DFT results

According to mBEEF, the (010) surface of Al2O3 [P21/c] (12.0 Å film) has an EA of 3.59 eV. In the lab, Al2O3 (amorphous) shows an electron affinity of 3 eV.

At the HSE06 level, a (11-20)-oriented surface of CaMg2PBi [P3m1, no. 156] (film 4.5 angstroms in thickness) shows an EA of 2.92 eV.

At the r²SCAN+D3(BJ) level, a sheet of SbSeCl [C2/m] (2 layers) shows an EA of 4.81 eV.

At the PBEsol level, a (110)-oriented surface of BSi2As [I-42d, no. 122] (film 3.6 angstroms in thickness) shows an EA of 4.61 eV.

At the HISS+SOC level, a free-standing 2D crystal of AlSiTe [R-3m, no. 166] (layer count 1) shows an EA of 3.21 eV.

At the r²SCAN+rVV10 level, a free-standing 2D crystal of Au2MgF8 [C2/m, no. 12] (2 ML) shows an EA of 6.13 eV.

At the HISS level, the (100) surface of Zn2GaNO2 [Cmc21] (14.4 Å film) shows an EA of 3.15 eV.

At the HSE06 level, a (110)-oriented surface of CrCs2F6 [Fm-3m, no. 225] (film 12.6 angstroms in thickness) shows an EA of 5.63 eV.

According to PBEsol, a (110)-oriented surface of CsBr2 [I4/mmm, no. 139] (film 13.8 angstroms in thickness) has an EA of 3.56 eV.

According to LDA, a (010)-oriented surface of Ag2SiSeTe2 [Cmc2_1, no. 36] (film 3.7 angstroms in thickness) has an EA of 3.96 eV.

At the r²SCAN+rVV10 level, a free-standing 2D crystal of Ge2SnF8 [C2/m, no. 12] (layer count 1) shows an EA of 3.25 eV.

At the rev-vdW-DF2 level, a sheet of Sc2Se3 [P-3m1] (3 layers) shows an EA of 5.20 eV.

At the PBEsol level, the (001) surface of FrVTe2 [C2/c] (11.3 Å film) shows an EA of 3.84 eV.

According to LDA, a (110)-oriented slab of GaN (≈8 Å thick, Ga → Al substitution at the outermost Ga sites) has an EA of 4.64 eV.

At the r2SCAN level, a (100)-oriented surface of HfBa2Se4 [I4/mmm, no. 139] (film 7.7 angstroms in thickness) shows an EA of 3.23 eV.

At the PBEsol level, a free-standing 2D crystal of CrInS3 shows an EA of 5.49 eV.